Simulation summary

GaAl2As3 [P3m1] (on the lattice of GaAl2P3) was studied in DFT (PBEsol), where its lowest optical-branch frequency at the BZ center (negative for an imaginary mode) equals 46.20 cm-1.

Within GFN1-xTB (tight binding), ordered Si0.5Ge0.5 [Pmma] ((001) in-plane biaxial strain of -1%) is found to have a lowest optical-branch frequency at the BZ center (negative for an imaginary mode) of 81.51 cm-1.

inverse perovskite Ca3PbO was studied in PET-MAD-S 1.6 (machine-learned potential), where its lowest optical-branch frequency at the BZ center (negative for an imaginary mode) equals 108.0 cm-1.

Within DFT (PBEsol), Ga2AlPAs2 [I-4m2] is found to have a lowest optical-branch frequency at the BZ center (negative for an imaginary mode) of 77.73 cm-1.

Within PET-OMat-S (machine-learned potential), Pt2CoNi [I-4m2] is found to have a lowest optical-branch frequency at the BZ center (negative for an imaginary mode) of 128.4 cm-1.

A 2D sheet of WSe2 (biaxial strain ε_∥ = +2%) was studied in SevenNet-l3i5 (machine-learned potential), where its lowest optical-branch frequency at the BZ center (negative for an imaginary mode) equals 126.0 cm-1.

GeHf2N4 [Pm] was studied in PET-OMat-S (machine-learned potential), where its lowest optical-branch frequency at the BZ center (negative for an imaginary mode) equals 55.49 cm-1.

Within r2SCAN meta-GGA, cubic ZrN ((001) in-plane biaxial strain of +1.2%) is found to have a lowest optical-branch frequency at the BZ center (negative for an imaginary mode) of 455.1 cm-1.

Al2NP [P3m1] was studied in DFT (PBEsol), where its lowest optical-branch frequency at the BZ center (negative for an imaginary mode) equals 144.9 cm-1.

NaBrF [I4/mmm] was studied in DFT (PBEsol), where its lowest optical-branch frequency at the BZ center (negative for an imaginary mode) equals 54.77 cm-1.

ordered PtS1.5Se0.5 [P3m1] was studied in rVV10, where its lowest optical-branch frequency at the BZ center (negative for an imaginary mode) equals 34.83 cm-1.

Within EAM (force field), L12-ordered Au3Cu ([001] axis strained uniaxially by +1%) is found to have a lowest optical-branch frequency at the BZ center (negative for an imaginary mode) of 81.16 cm-1.

Within DFT-LDA, B4N3P [Pmm2] is found to have a lowest optical-branch frequency at the BZ center (negative for an imaginary mode) of -198.8 cm-1.

Within PET-MAD-S 1.6 (machine-learned potential), PbGe7 [Pmm2] is found to have a lowest optical-branch frequency at the BZ center (negative for an imaginary mode) of 28.71 cm-1.

Within PET-MAD-S 1.6+D3(BJ) (machine-learned potential), ordered Cd0.5Hg0.5Te [P3m1] ((0001) in-plane biaxial strain of +1.5%, no out-of-plane cell relaxation) is found to have a lowest optical-branch frequency at the BZ center (negative for an imaginary mode) of 25.84 cm-1.

ordered Ge0.75Si0.25 [P-6m2] ([0001] axis strained uniaxially by -1.5%) was studied in PET-OMAD-S (machine-learned potential), where its lowest optical-branch frequency at the BZ center (negative for an imaginary mode) equals 49.78 cm-1.